Calculations on CoIr3 [No. 139] (+2% strain along the [001] axis, no transverse cell relaxation) with PBEsol yield a nearest-neighbor distance averaged over all atoms of 2.650 Å, a d_min(Co–first shell) of 2.650 Å and a maximum first-shell bond length around cobalt of 2.680 Å.

Calculations on PdRuAs [No. 216] (in the RuPdP lattice) with r²SCAN yield a nearest-neighbor distance averaged over all atoms of 2.407 Å and an average As-site bond length (8 nearest neighbors) of 2.407 Å.

With r²SCAN, we obtain for GaScF6 [No. 148] (remark: doubtful: two programs disagree under PBEsol) a nearest-neighbor distance averaged over all atoms of 1.911 Å and a unit-cell parameter a of 5.192 Å.

With HSE06, we obtain for AlGa3N3P [No. 160] ((0001) in-plane biaxial strain of -1.5%, no out-of-plane cell relaxation) a nearest-neighbor distance averaged over all atoms of 1.976 Å, a d_min(P–first shell) of 2.184 Å and a maximum first-shell bond length around phosphorus of 2.215 Å.